Formula, Space group, System, experiment, Method, Remark, Result
gas-phase dissociative electron attachment e⁻ + SiH3(NEtMe) → SiH3 + NEtMe⁻, -, -, -, B2GP-PLYP-D3(BJ)//ωB97X-D3(BJ), not checked against measurements, thermodynamic threshold (T = 0 K) 3.19 eV
trimolybdenum silicide (Mo₃Si), No. 223, "freestanding 0.78 nm thick membrane with (110) surface orientation, made, 9 atomic planes, both outermost planes Si, [1-10] transport at 300 K", -, PBEsol on rescaled r²SCAN geometries, not checked against measurements, Sharvin conductance per unit width 5.22 G₀/nm; area-normalized ballistic conductance 0.523 ×10¹⁵ S/m²; ballistic conductance per area normalized to the bulk value 0.678; conductivity relative to bulk at the same constant relaxation time 0.423
"loss of one Cl atom from adsorbed SiClN(CH₃)₂ to the surface, forming SiN(CH₃)₂* and Cl*, on Si-terminated WSi₂(112) in the tetragonal phase", -, -, -, optB88-vdW//rev-vdW-DF2, not checked against measurements, "surface reaction energy ΔE, each adsorbate in its own cell -0.14 eV"
Al₈Mo₃, No. 12, "at the r2SCAN equilibrium geometry, lattice constants ordered b < a < c", -, r²SCAN with spin–orbit coupling + Boltzmann transport with a constant mean free path, "not checked against measurements; its Fermi surface is small, so slight doping could change this greatly; it has a gap, or nearly one, in some functional, so may be no metal", "transverse ordinary magnetoresistance Δρ/ρ_0 (three-axis mean, B × mean free path = 100 T·nm) 3.6 %; transverse ordinary magnetoresistance Δρ/ρ_0 (three-axis mean, B × mean free path = 1000 T·nm) 190 %; three-axis-averaged longitudinal orbital magnetoresistance at Bλ = 100 T·nm 0.58 %; three-axis-averaged longitudinal orbital magnetoresistance at Bλ = 1000 T·nm 4.9 %"
bare Mo(110) surface, -, "Cl atom (bonded to Si, and to Mo of the surface) of intact adsorbed SiH2Cl2, coverage = 0.89/nm2", -, r²SCAN ΔSCF on r²SCAN+rVV10 geometries, "its lab check passed, but had no case like this; at best metastable, as a reacted form is lower", "Cl 2p3/2 BE (vs. E_F, one-point calibration to experiment) 198.88 eV"
cubic nickel diphosphide, -, -, "a = 5.483 Å (pyrite, 298 K)", DFT (r2SCAN), -, lattice parameter along the a axis 5.441 angstrom
bixbyite yttrium sesquioxide, -, "migration of the chlorine interstitial, path: the lowest for long-range travel, charge -1", -, DFT (r2SCAN), a rival form or path lies close; not checked against measurements, "E_m(ΔV/V_0 = -1.5%, hydrostatic strain) 1.943 eV; E_m(ΔV/V_0 = +1.5%, hydrostatic strain) 1.882 eV; minimum hopping barrier among orientations at ε_biaxial = -2% in the (001) plane 1.816 eV; minimum hopping barrier among orientations at ε_biaxial = +2% in the (001) plane 1.821 eV; migration energy at -1% strain under uniaxial stress along [110], most favorable orientation 1.952 eV; migration energy at +1% strain under uniaxial stress along [110], most favorable orientation 1.966 eV"
α-quartz germanium(IV) oxide, No. 152, Asᵢ center, -, r²SCAN with HSE06 band edges, a lower state may be missing; the host's gap may be too narrow; the carriers probably lie mostly on the host's atoms, transition level (-1/+1) above E_v 4.20 eV; transition level (-1/+1) below E_c 1.28 eV